compound; symmetry; theory; theoretical band gap [eV]
Co1 Ga4 Rh1 Sc2; Amm2; r2SCAN; 0.0